Relaxed structures from a DFT study of Ce in place of Zn at the 180° domain wall on (21-30) in wurtzite ZnO

They can include metastable forms and reference structures, such as a clean host or a free molecule. Learned potentials proposed many of the starting structures, and made any amorphous part.

The defect with the wall at one place (CeO108Zn107, charge +2), relaxed in r2SCAN+rVV10:
216
Lattice="10.3901 0 0 0 8.5351 0 -0.0003 3.0373 28.6637" pbc="T T T"
O 2.816 0.24 0.389
O 8.012 0.245 0.409
Zn 4.842 0.251 0.425
Zn 10.035 0.252 0.446
Zn 2.251 2.046 0.778
Zn 7.437 2.05 0.788
O 0.225 2.06 0.76
O 5.413 2.06 0.756
O 2.817 5.736 1.464
Zn 4.839 5.737 1.494
O 8.013 5.741 1.475
Zn 10.035 5.738 1.504
O 0.25 7.555 1.808
Zn 2.22 7.557 1.802
O 5.438 7.558 1.798
Zn 7.408 7.557 1.812
O 2.844 2.684 2.506
Zn 4.813 2.682 2.514
O 8.04 2.687 2.512
Zn 10.009 2.682 2.516
O 0.25 4.502 2.861
Zn 2.219 4.51 2.861
O 5.443 4.503 2.857
Zn 7.412 4.511 2.865
O 2.846 8.174 3.555
Zn 4.813 8.174 3.569
O 8.041 8.176 3.56
Zn 10.009 8.174 3.573
O 0.25 1.461 3.912
Zn 2.219 1.462 3.92
O 5.444 1.462 3.912
Zn 7.413 1.463 3.922
O 2.848 5.122 4.614
Zn 4.816 5.119 4.62
O 8.043 5.123 4.616
Zn 10.011 5.118 4.621
O 0.253 6.944 4.958
Zn 2.223 6.95 4.959
O 5.446 6.946 4.958
Zn 7.416 6.949 4.96
O 2.849 2.074 5.674
Zn 4.819 2.07 5.672
O 8.044 2.075 5.675
Zn 10.015 2.07 5.671
O 0.252 3.896 6.016
Zn 2.219 3.901 6.01
O 5.446 3.898 6.017
Zn 7.413 3.901 6.01
O 2.847 7.559 6.721
Zn 4.815 7.559 6.71
O 8.042 7.56 6.718
Zn 10.011 7.559 6.706
O 0.249 0.844 7.075
Zn 2.216 0.846 7.064
O 5.443 0.846 7.077
Zn 7.411 0.847 7.062
O 2.847 4.516 7.775
Zn 4.815 4.509 7.768
O 8.041 4.518 7.774
Zn 10.01 4.509 7.765
O 0.249 6.333 8.114
Zn 2.218 6.338 8.118
O 5.44 6.335 8.124
Zn 7.408 6.338 8.11
O 2.843 1.459 8.837
Zn 4.814 1.461 8.827
O 8.039 1.463 8.833
Zn 10.01 1.461 8.824
Zn 2.248 3.281 9.136
Zn 7.434 3.282 9.131
O 0.226 3.279 9.154
O 5.412 3.282 9.164
Zn 4.843 6.973 9.849
Zn 10.035 6.979 9.83
O 2.817 6.958 9.879
O 8.012 6.967 9.864
O 0.224 8.777 10.234
Zn 2.249 8.768 10.211
O 5.411 8.778 10.24
Zn 7.435 8.772 10.202
Zn 0.248 3.903 10.989
O 2.277 3.892 11.025
Zn 5.443 3.906 11.003
O 7.47 3.895 11.014
Zn 8.042 5.701 11.337
O 10.071 5.711 11.348
Zn 2.856 5.696 11.36
O 4.88 5.715 11.379
Zn 0.263 9.391 12.072
O 2.289 9.386 12.1
Zn 5.459 9.397 12.08
O 7.485 9.391 12.086
Zn 2.902 2.67 12.382
O 4.872 2.684 12.432
Zn 8.092 2.673 12.37
O 10.063 2.676 12.41
Zn 0.331 6.344 13.035
O 2.295 6.338 13.142
Zn 5.512 6.345 13.085
O 7.479 6.342 13.11
Zn 2.926 8.165 13.448
Zn 8.113 8.161 13.426
O 10.085 8.147 13.481
O 4.893 8.164 13.496
Zn 0.349 3.289 14.118
Zn 5.542 3.299 14.15
O 2.312 3.292 14.196
O 7.51 3.297 14.179
Zn 2.957 5.112 14.498
O 4.918 5.123 14.543
Zn 8.142 5.121 14.461
O 10.112 5.119 14.483
Zn 0.369 8.756 15.185
Zn 5.564 8.781 15.21
O 7.532 8.768 15.232
O 2.33 8.773 15.262
O 10.126 2.044 15.546
Zn 2.979 2.064 15.545
Zn 8.152 2.058 15.523
O 4.941 2.076 15.593
Zn 0.422 5.784 16.126
Zn 5.582 5.761 16.242
O 2.368 5.723 16.328
O 7.554 5.761 16.259
Zn 2.995 7.566 16.631
Zn 8.193 7.577 16.609
O 4.957 7.57 16.659
O 10.175 7.554 16.691
Zn 0.444 2.626 17.22
Zn 5.59 2.657 17.324
O 7.565 2.656 17.334
O 2.391 2.703 17.364
O 10.127 4.478 17.522
Zn 3.117 4.502 17.647
Zn 8.087 4.485 17.573
O 5.071 4.528 17.729
O 2.386 8.159 18.435
Zn 5.61 8.192 18.378
O 7.588 8.197 18.386
Zn 0.434 8.315 18.357
Zn 3.018 10.005 18.759
O 4.979 10.005 18.77
Zn 8.21 10.023 18.751
O 10.196 10.117 18.774
Ce 0.261 5.139 19.47
O 2.447 5.12 19.468
Zn 5.729 5.124 19.47
O 7.845 5.121 19.468
O 5.079 6.94 19.823
Zn 3.123 6.996 19.834
Zn 8.092 7.07 19.856
O 10.136 7.172 19.866
O 2.396 10.624 20.527
Zn 5.604 10.576 20.536
O 7.581 10.563 20.526
Zn 0.444 10.507 20.594
Zn 3.119 3.873 20.924
O 5.074 3.919 20.865
Zn 8.091 3.828 20.985
O 10.13 3.797 21.029
O 2.388 7.544 21.56
Zn 5.59 7.566 21.645
O 7.564 7.556 21.629
Zn 0.439 7.626 21.723
O 4.964 9.393 21.943
Zn 3.003 9.388 21.973
Zn 8.174 9.387 22.006
O 10.148 9.403 22.005
O 2.371 4.5 22.609
Zn 5.582 4.518 22.706
O 7.553 4.51 22.683
Zn 0.425 4.483 22.82
Zn 2.987 6.333 23.03
O 4.947 6.338 23.001
O 10.16 6.313 22.975
Zn 8.181 6.333 23.055
O 2.338 9.988 23.695
Zn 5.556 9.994 23.75
O 7.526 9.996 23.722
Zn 0.374 10 23.805
Zn 2.968 3.276 24.085
O 4.927 3.288 24.05
Zn 8.147 3.277 24.127
O 10.115 3.276 24.119
O 2.311 6.935 24.741
Zn 0.347 6.94 24.811
Zn 5.55 6.948 24.801
O 7.519 6.939 24.766
Zn 2.944 8.758 25.14
O 4.908 8.768 25.109
O 10.098 8.753 25.126
Zn 8.13 8.765 25.158
O 2.297 3.898 25.797
O 7.482 3.901 25.832
Zn 0.332 3.897 25.916
Zn 5.514 3.898 25.861
Zn 2.92 5.722 26.2
O 4.886 5.724 26.16
Zn 8.11 5.72 26.22
O 10.08 5.721 26.169
Zn 0.304 9.379 26.931
O 2.274 9.373 26.859
Zn 5.496 9.385 26.915
O 7.467 9.377 26.878
Zn 2.866 11.194 27.212
O 4.888 11.203 27.205
Zn 8.053 11.196 27.236
O 10.082 11.192 27.232
O 2.283 6.34 27.91
O 7.476 6.345 27.926
Zn 0.255 6.36 27.946
Zn 5.448 6.358 27.938
Zn 2.849 8.149 28.287
O 4.875 8.163 28.274
Zn 8.04 8.151 28.3
O 10.069 8.16 28.286

The defect with the wall at one place (CeO108Zn107, charge +2), relaxed in r2SCAN+rVV10:
216
Lattice="10.3901 0 0 0 8.5351 0 -0.0003 3.0373 28.6637" pbc="T T T"
O 2.916 0.243 0.382
O 8.11 0.24 0.393
Zn 10.138 0.25 0.356
Zn 4.944 0.254 0.37
Zn 2.345 2.049 0.704
Zn 7.53 2.043 0.727
O 0.315 2.059 0.716
O 5.506 2.063 0.747
Zn 4.927 5.744 1.448
Zn 10.124 5.739 1.44
O 2.901 5.739 1.453
O 8.098 5.734 1.468
Zn 2.294 7.556 1.736
Zn 7.484 7.552 1.749
O 0.323 7.559 1.779
O 5.514 7.566 1.8
Zn 10.055 2.692 2.402
O 2.906 2.689 2.478
Zn 4.874 2.692 2.452
O 8.091 2.686 2.511
O 0.301 4.494 2.849
Zn 2.273 4.508 2.793
Zn 7.459 4.513 2.816
O 5.493 4.512 2.864
O 2.876 8.18 3.546
Zn 4.843 8.182 3.517
Zn 10.036 8.172 3.486
O 8.073 8.174 3.564
Zn 2.244 1.468 3.828
O 0.274 1.466 3.85
O 5.467 1.471 3.91
Zn 7.428 1.459 3.865
O 2.853 5.116 4.6
Zn 4.821 5.128 4.577
O 8.055 5.12 4.63
Zn 10.016 5.103 4.552
O 0.259 6.927 4.914
Zn 2.233 6.941 4.89
Zn 7.406 6.946 4.912
O 5.444 6.958 4.961
Zn 9.962 2.132 5.492
O 2.831 2.109 5.626
Zn 4.803 2.109 5.609
O 8.017 2.07 5.695
Zn 2.192 3.924 5.975
O 5.428 3.917 6.026
Zn 7.39 3.914 5.998
O 0.21 3.901 6.059
Zn 9.94 7.508 6.587
O 2.82 7.538 6.701
Zn 4.795 7.54 6.691
O 7.993 7.585 6.732
O 0.256 0.826 6.889
Zn 2.296 0.832 6.94
Zn 7.268 0.849 7.014
O 5.314 0.875 7.096
Zn 4.774 4.539 7.745
Zn 9.95 4.664 7.724
O 2.797 4.544 7.753
O 7.999 4.506 7.803
Zn 2.174 6.37 8.118
O 5.405 6.352 8.136
Zn 7.366 6.353 8.126
O 0.188 6.465 8.141
O 2.538 1.469 8.834
Zn 4.654 1.472 8.837
O 7.94 1.468 8.835
Ce 10.124 1.489 8.835
O 5.306 3.287 9.189
Zn 7.261 3.344 9.201
Zn 2.292 3.418 9.223
O 0.248 3.52 9.233
O 2.802 6.911 9.892
Zn 4.78 6.924 9.903
O 7.988 6.972 9.893
Zn 9.939 6.855 9.961
O 5.311 8.802 10.231
Zn 7.265 8.756 10.291
O 0.252 8.682 10.394
Zn 2.292 8.71 10.351
O 7.997 3.891 10.926
O 2.82 3.903 10.995
Zn 4.794 3.914 11.011
Zn 9.945 3.975 11.091
O 5.42 5.741 11.309
Zn 7.38 5.735 11.34
Zn 2.211 5.735 11.372
O 0.237 5.752 11.37
O 2.831 9.393 12.049
O 8.013 9.383 11.975
Zn 4.802 9.4 12.072
Zn 9.958 9.366 12.187
O 0.224 2.661 12.341
Zn 2.203 2.681 12.422
O 5.438 2.686 12.367
Zn 7.397 2.681 12.397
O 2.859 6.344 13.088
Zn 4.828 6.342 13.116
O 8.047 6.335 13.061
Zn 10.011 6.348 13.172
O 5.457 8.171 13.416
O 0.27 8.159 13.485
Zn 2.238 8.16 13.493
Zn 7.416 8.159 13.452
O 2.866 3.287 14.133
O 8.074 3.283 14.107
Zn 4.835 3.296 14.168
Zn 10.037 3.288 14.178
O 0.287 5.101 14.492
Zn 2.255 5.112 14.525
O 5.477 5.116 14.475
Zn 7.441 5.106 14.506
O 2.903 8.784 15.198
Zn 4.871 8.781 15.227
O 8.088 8.781 15.162
Zn 10.053 8.779 15.282
O 0.305 2.068 15.534
O 5.499 2.072 15.526
Zn 2.275 2.068 15.586
Zn 7.465 2.069 15.566
O 2.918 5.725 16.244
O 8.111 5.721 16.225
Zn 4.889 5.733 16.282
Zn 10.081 5.727 16.297
O 0.304 7.54 16.598
Zn 2.332 7.544 16.602
Zn 7.519 7.542 16.578
O 5.498 7.551 16.571
O 2.91 2.692 17.292
Zn 4.938 2.705 17.304
O 8.103 2.687 17.275
Zn 10.131 2.708 17.312
O 5.511 4.51 17.64
O 0.317 4.507 17.652
Zn 2.346 4.499 17.667
Zn 7.537 4.496 17.653
O 2.374 8.165 18.438
O 7.57 8.16 18.419
Zn 0.351 8.171 18.476
Zn 5.544 8.17 18.455
Zn 2.949 9.97 18.818
O 4.973 9.98 18.786
Zn 8.135 9.966 18.808
O 10.161 9.979 18.79
Zn 0.351 5.123 19.534
O 2.372 5.125 19.505
Zn 5.546 5.121 19.524
O 7.569 5.121 19.493
Zn 2.978 6.942 19.842
O 4.948 6.942 19.828
Zn 8.166 6.942 19.833
O 10.136 6.94 19.837
Zn 0.376 10.602 20.546
O 2.345 10.607 20.541
Zn 5.572 10.601 20.544
O 7.541 10.604 20.535
Zn 2.973 3.896 20.895
O 4.942 3.888 20.887
Zn 8.166 3.895 20.891
O 10.135 3.886 20.89
Zn 0.376 7.558 21.603
O 2.344 7.561 21.59
Zn 5.572 7.559 21.599
O 7.539 7.559 21.585
O 4.94 9.382 21.942
Zn 8.166 9.382 21.95
O 10.135 9.381 21.942
Zn 2.971 9.383 21.952
O 2.341 4.508 22.647
O 7.536 4.506 22.644
Zn 0.373 4.503 22.651
Zn 5.569 4.503 22.65
Zn 2.969 6.334 22.99
O 4.939 6.33 22.989
Zn 8.161 6.334 22.99
O 10.132 6.328 22.988
Zn 0.369 9.989 23.702
O 2.34 9.995 23.706
Zn 5.565 9.99 23.702
O 7.536 9.993 23.705
Zn 2.971 3.285 24.041
O 4.939 3.282 24.048
Zn 8.166 3.285 24.041
O 10.133 3.281 24.046
Zn 0.374 6.943 24.737
O 2.343 6.944 24.749
Zn 5.57 6.943 24.741
O 7.538 6.943 24.752
Zn 2.974 8.767 25.092
O 4.942 8.765 25.108
Zn 8.169 8.766 25.095
O 10.136 8.764 25.106
Zn 0.375 3.893 25.795
O 2.344 3.902 25.805
Zn 5.57 3.894 25.798
O 7.539 3.901 25.806
Zn 2.978 5.723 26.141
Zn 8.167 5.723 26.149
O 10.136 5.717 26.146
O 4.946 5.719 26.156
Zn 0.376 9.38 26.855
O 2.347 9.383 26.864
Zn 5.572 9.381 26.858
O 7.542 9.379 26.869
Zn 2.952 11.202 27.161
O 4.973 11.201 27.196
Zn 8.138 11.201 27.167
O 10.16 11.198 27.185
O 7.569 6.342 27.911
Zn 0.351 6.364 27.861
O 2.374 6.352 27.896
Zn 5.543 6.357 27.88
Zn 2.951 8.157 28.233
Zn 8.137 8.152 28.242
O 4.975 8.163 28.272
O 10.162 8.161 28.266

The defect with the wall at one place (CeO108Zn107, charge +2), relaxed in r2SCAN+rVV10:
216
Lattice="10.3901 0 0 0 8.5351 0 -0.0003 3.0373 28.6637" pbc="T T T"
O 2.863 0.246 0.389
Zn 4.889 0.247 0.392
O 8.059 0.247 0.392
Zn 10.085 0.248 0.392
O 0.269 2.054 0.746
O 5.461 2.054 0.748
Zn 2.295 2.052 0.751
Zn 7.487 2.051 0.753
O 2.868 5.74 1.46
Zn 4.891 5.735 1.462
O 8.063 5.741 1.461
Zn 10.087 5.736 1.459
O 0.294 7.556 1.785
Zn 2.265 7.558 1.774
O 5.487 7.557 1.788
Zn 7.458 7.558 1.774
O 2.89 2.686 2.499
Zn 4.859 2.68 2.482
O 8.085 2.686 2.5
Zn 10.054 2.68 2.478
O 0.296 4.501 2.839
Zn 2.265 4.511 2.829
O 5.488 4.503 2.847
Zn 7.457 4.511 2.826
Zn 4.857 8.172 3.536
O 8.084 8.174 3.549
Zn 10.052 8.17 3.531
O 2.89 8.173 3.55
O 0.293 1.456 3.893
Zn 2.261 1.461 3.887
O 5.486 1.46 3.903
Zn 7.454 1.46 3.885
O 2.889 5.123 4.606
Zn 4.856 5.12 4.586
O 8.084 5.125 4.601
Zn 10.051 5.121 4.573
O 0.292 6.943 4.946
Zn 2.262 6.948 4.931
Zn 7.455 6.949 4.928
O 5.485 6.946 4.953
Zn 4.856 2.068 5.64
Zn 10.051 2.064 5.628
O 2.886 2.071 5.666
O 8.082 2.073 5.662
O 0.291 3.891 5.981
Zn 2.258 3.898 5.976
O 5.479 3.897 6.007
Zn 7.445 3.897 5.964
O 2.88 7.556 6.718
Zn 4.848 7.559 6.683
O 8.078 7.557 6.713
Zn 10.046 7.554 6.676
Zn 2.247 0.844 7.031
Zn 7.446 0.844 7.028
O 0.28 0.841 7.057
O 5.48 0.845 7.069
Zn 4.846 4.515 7.734
Zn 10.034 4.51 7.696
O 2.88 4.516 7.765
O 8.07 4.517 7.75
O 0.277 6.321 8.111
Zn 2.247 6.334 8.093
O 5.47 6.337 8.123
Zn 7.436 6.334 8.082
O 2.881 1.457 8.826
Zn 4.85 1.462 8.799
O 8.064 1.464 8.829
Zn 10.032 1.463 8.782
O 0.269 3.283 9.103
Zn 2.296 3.276 9.109
Zn 7.447 3.283 9.082
O 5.431 3.288 9.159
Zn 4.86 6.971 9.832
Zn 10.056 6.965 9.808
O 2.835 6.939 9.88
O 8.049 6.955 9.858
O 0.272 8.761 10.183
Zn 2.304 8.759 10.18
O 5.427 8.78 10.237
Zn 7.446 8.755 10.165
Zn 0.284 3.993 10.863
O 2.3 3.882 11.038
Zn 5.478 3.939 10.975
O 7.51 3.931 10.978
Zn 2.888 5.697 11.368
O 4.909 5.73 11.388
Zn 8.067 5.73 11.353
O 10.115 5.742 11.422
Zn 0.31 9.346 11.99
O 2.328 9.404 12.089
Zn 5.491 9.373 12.079
O 7.523 9.361 12.069
O 10.055 2.66 12.231
Zn 3.039 2.658 12.339
Zn 8.021 2.65 12.279
O 4.995 2.702 12.447
Zn 5.541 6.368 13.094
O 7.518 6.372 13.115
Zn 0.374 6.496 13.074
O 2.324 6.326 13.155
Zn 2.951 8.178 13.468
O 4.914 8.177 13.5
Zn 8.142 8.195 13.477
O 10.129 8.287 13.516
Ce 0.216 3.328 14.18
O 2.396 3.292 14.184
Zn 5.679 3.3 14.186
O 7.787 3.295 14.184
O 5.03 5.114 14.546
Zn 3.077 5.163 14.552
Zn 8.039 5.239 14.577
O 10.083 5.351 14.59
O 2.356 8.795 15.248
Zn 0.406 8.692 15.325
O 7.535 8.739 15.256
Zn 5.559 8.752 15.263
Zn 3.078 2.047 15.638
O 5.034 2.095 15.585
Zn 8.052 2.005 15.7
O 10.095 1.985 15.742
O 2.354 5.716 16.28
Zn 5.556 5.739 16.364
O 7.53 5.73 16.352
Zn 0.406 5.804 16.442
Zn 2.973 7.56 16.69
O 4.933 7.565 16.667
Zn 8.144 7.56 16.727
O 10.117 7.58 16.729
O 2.35 2.672 17.332
Zn 5.557 2.691 17.424
O 7.53 2.683 17.406
Zn 0.403 2.66 17.536
Zn 2.965 4.506 17.748
O 4.925 4.511 17.724
O 10.139 4.489 17.696
Zn 8.16 4.507 17.774
O 2.324 8.163 18.416
O 7.512 8.172 18.445
Zn 0.362 8.175 18.523
Zn 5.543 8.168 18.467
Zn 2.955 9.986 18.812
O 4.917 9.996 18.775
O 10.104 9.986 18.84
Zn 8.133 9.988 18.851
Zn 0.342 5.113 19.531
O 2.306 5.114 19.463
Zn 5.544 5.12 19.52
O 7.515 5.117 19.489
O 4.906 6.943 19.831
O 10.096 6.928 19.847
Zn 2.94 6.939 19.862
Zn 8.126 6.944 19.881
O 2.306 10.605 20.529
Zn 0.341 10.603 20.629
Zn 5.523 10.604 20.578
O 7.491 10.607 20.563
Zn 2.931 3.899 20.91
O 4.897 3.897 20.882
Zn 8.12 3.897 20.931
O 10.091 3.893 20.89
Zn 0.326 7.546 21.638
O 2.294 7.554 21.584
Zn 5.518 7.554 21.624
O 7.487 7.556 21.603
O 4.888 9.379 21.945
Zn 2.921 9.379 21.971
Zn 8.112 9.379 21.99
O 10.082 9.367 21.967
O 2.289 4.508 22.638
Zn 0.321 4.505 22.68
Zn 5.514 4.506 22.671
O 7.483 4.51 22.656
Zn 2.916 6.333 23.019
O 4.884 6.33 22.997
Zn 8.109 6.333 23.031
O 10.078 6.325 23.006
Zn 0.317 9.987 23.746
O 2.286 9.992 23.703
Zn 5.508 9.99 23.729
O 7.478 9.994 23.72
O 4.881 3.283 24.047
Zn 2.915 3.285 24.062
Zn 8.109 3.284 24.072
O 10.078 3.28 24.05
Zn 0.317 6.941 24.779
O 2.285 6.943 24.755
Zn 5.51 6.942 24.772
O 7.478 6.944 24.765
Zn 2.915 8.766 25.12
O 4.881 8.764 25.109
Zn 8.109 8.766 25.13
O 10.076 8.76 25.118
Zn 0.314 3.891 25.826
O 2.283 3.9 25.804
Zn 5.508 3.892 25.823
O 7.477 3.901 25.812
Zn 2.913 5.721 26.175
O 4.882 5.716 26.16
Zn 8.108 5.721 26.181
O 10.077 5.714 26.163
Zn 0.315 9.381 26.888
O 2.286 9.382 26.869
Zn 5.507 9.381 26.883
O 7.478 9.383 26.876
Zn 2.881 11.205 27.191
O 4.905 11.199 27.195
Zn 8.075 11.204 27.196
O 10.1 11.198 27.196
Zn 0.285 6.35 27.907
O 2.312 6.348 27.91
Zn 5.478 6.35 27.906
O 7.504 6.347 27.914
Zn 2.884 8.155 28.262
O 4.909 8.156 28.267
Zn 8.077 8.155 28.265
O 10.103 8.154 28.266

The defect with the wall at one place (CeO108Zn107, charge +2), relaxed in r2SCAN+rVV10:
216
Lattice="10.3901 0 0 0 8.5351 0 -0.0003 3.0373 28.6637" pbc="T T T"
O 2.867 0.247 0.391
Zn 4.893 0.247 0.393
O 8.063 0.248 0.392
Zn 10.089 0.247 0.393
O 0.273 2.054 0.744
O 5.465 2.055 0.746
Zn 2.299 2.054 0.75
Zn 7.491 2.053 0.75
O 2.873 5.741 1.463
Zn 4.897 5.736 1.463
O 8.068 5.743 1.462
Zn 10.093 5.736 1.46
O 0.299 7.556 1.786
Zn 2.27 7.559 1.777
O 5.492 7.557 1.788
Zn 7.463 7.559 1.774
O 2.897 2.688 2.497
Zn 4.865 2.683 2.479
O 8.092 2.69 2.495
Zn 10.06 2.682 2.475
O 0.303 4.502 2.841
Zn 2.272 4.513 2.836
O 5.495 4.504 2.85
Zn 7.464 4.513 2.829
Zn 4.864 8.172 3.536
O 8.093 8.176 3.548
Zn 10.06 8.169 3.533
O 2.897 8.173 3.553
O 0.301 1.457 3.889
Zn 2.269 1.462 3.883
O 5.495 1.461 3.897
Zn 7.463 1.462 3.879
O 2.898 5.123 4.613
Zn 4.865 5.123 4.588
O 8.093 5.128 4.603
Zn 10.06 5.123 4.576
Zn 2.272 6.95 4.936
Zn 7.464 6.953 4.927
O 0.301 6.945 4.952
O 5.494 6.949 4.955
Zn 4.866 2.072 5.633
Zn 10.059 2.066 5.621
O 2.898 2.073 5.659
O 8.091 2.078 5.655
O 0.303 3.89 5.984
Zn 2.271 3.897 5.987
O 5.49 3.898 6.01
Zn 7.457 3.902 5.969
O 2.891 7.559 6.726
Zn 4.861 7.561 6.689
O 8.089 7.564 6.712
Zn 10.058 7.555 6.685
O 0.292 0.847 7.05
Zn 2.259 0.852 7.028
Zn 7.457 0.852 7.021
O 5.49 0.852 7.063
Zn 4.844 4.52 7.729
Zn 10.053 4.512 7.693
O 2.88 4.505 7.781
O 8.086 4.517 7.754
O 0.286 6.324 8.119
Zn 2.254 6.33 8.088
O 5.478 6.338 8.127
Zn 7.444 6.336 8.07
O 2.881 1.468 8.821
Zn 4.848 1.467 8.786
O 8.08 1.476 8.817
Zn 10.048 1.461 8.772
O 0.291 3.29 9.137
Zn 7.42 3.29 9.094
Zn 2.265 3.289 9.168
O 5.464 3.293 9.17
Zn 10.048 6.938 9.844
O 2.863 6.924 9.9
Zn 4.834 6.956 9.852
O 8.082 6.954 9.862
Zn 7.451 8.764 10.138
O 0.281 8.752 10.168
Zn 2.31 8.759 10.162
O 5.433 8.778 10.213
Zn 9.987 4.006 10.749
O 8.001 3.949 10.886
Zn 4.906 3.953 10.883
O 2.876 3.886 10.958
Zn 7.444 5.77 11.232
O 0.242 5.733 11.332
Zn 2.292 5.696 11.271
O 5.432 5.761 11.299
Zn 0.305 9.344 11.971
O 7.522 9.364 12.046
O 2.327 9.387 12.08
Zn 5.486 9.365 12.053
O 10.082 2.647 12.252
Zn 7.923 2.662 12.292
Zn 3.041 2.606 12.405
O 5.057 2.697 12.447
Zn 5.498 6.374 13.139
O 7.537 6.375 13.114
Zn 0.319 6.503 13.112
O 2.323 6.319 13.166
Zn 2.936 8.156 13.463
O 4.902 8.186 13.492
Zn 8.13 8.195 13.46
O 10.118 8.299 13.511
Ce 0.192 3.321 14.169
O 2.385 3.28 14.181
Zn 5.667 3.301 14.192
O 7.78 3.296 14.181
Zn 3.054 5.156 14.546
O 5.01 5.11 14.553
Zn 8.025 5.244 14.569
O 10.067 5.351 14.594
O 7.524 8.74 15.245
O 2.347 8.791 15.244
Zn 0.398 8.696 15.325
Zn 5.549 8.757 15.258
Zn 3.066 2.039 15.648
O 5.021 2.097 15.59
Zn 8.043 2.001 15.702
O 10.083 1.983 15.746
O 2.344 5.71 16.282
O 7.518 5.726 16.35
Zn 5.545 5.739 16.372
Zn 0.397 5.801 16.446
Zn 2.962 7.555 16.686
O 4.923 7.567 16.661
Zn 8.132 7.559 16.716
O 10.106 7.579 16.725
O 2.339 2.669 17.337
Zn 5.548 2.69 17.429
O 7.521 2.682 17.405
Zn 0.392 2.659 17.536
O 4.916 4.51 17.728
O 10.129 4.488 17.699
Zn 2.956 4.503 17.751
Zn 8.151 4.506 17.773
O 2.316 8.16 18.412
O 7.504 8.17 18.438
Zn 0.353 8.173 18.519
Zn 5.535 8.167 18.463
Zn 2.947 9.982 18.814
O 4.908 9.994 18.778
Zn 8.125 9.985 18.85
O 10.096 9.983 18.841
Zn 0.335 5.112 19.532
O 2.299 5.112 19.465
Zn 5.537 5.12 19.524
O 7.507 5.116 19.489
O 4.899 6.943 19.829
O 10.089 6.928 19.846
Zn 2.933 6.938 19.861
Zn 8.119 6.945 19.877
O 2.3 10.603 20.53
Zn 0.335 10.601 20.629
Zn 5.517 10.603 20.579
O 7.485 10.606 20.562
Zn 2.925 3.897 20.912
O 4.891 3.895 20.884
Zn 8.115 3.895 20.931
O 10.085 3.892 20.891
Zn 0.321 7.546 21.636
O 2.289 7.553 21.584
Zn 5.513 7.554 21.622
O 7.482 7.556 21.6
O 4.883 9.378 21.946
Zn 2.917 9.378 21.973
Zn 8.107 9.378 21.989
O 10.077 9.366 21.968
O 2.286 4.507 22.64
Zn 0.318 4.505 22.68
Zn 5.51 4.505 22.673
O 7.479 4.509 22.655
Zn 2.913 6.333 23.018
O 4.881 6.33 22.995
Zn 8.106 6.333 23.028
O 10.075 6.325 23.006
Zn 0.314 9.986 23.746
O 2.284 9.992 23.705
Zn 5.506 9.989 23.73
O 7.475 9.993 23.719
O 4.879 3.282 24.048
Zn 2.913 3.285 24.064
Zn 8.107 3.284 24.072
O 10.076 3.279 24.051
Zn 0.316 6.94 24.778
O 2.284 6.943 24.755
Zn 5.509 6.942 24.771
O 7.477 6.944 24.763
Zn 2.914 8.766 25.122
O 4.88 8.764 25.11
Zn 8.108 8.766 25.13
O 10.075 8.76 25.119
Zn 0.313 3.891 25.826
O 2.283 3.9 25.805
Zn 5.507 3.892 25.823
O 7.477 3.901 25.812
Zn 2.914 5.722 26.174
O 4.882 5.716 26.159
Zn 8.108 5.722 26.179
O 10.077 5.713 26.162
Zn 0.316 9.38 26.889
O 2.287 9.382 26.871
Zn 5.508 9.381 26.883
O 7.479 9.384 26.876
Zn 2.882 11.205 27.194
O 4.906 11.199 27.195
Zn 8.076 11.205 27.197
O 10.101 11.198 27.197
Zn 0.288 6.35 27.906
O 2.314 6.349 27.909
O 7.506 6.35 27.912
Zn 5.48 6.351 27.904
Zn 2.886 8.156 28.265
O 4.912 8.156 28.268
Zn 8.079 8.156 28.266
O 10.106 8.154 28.267
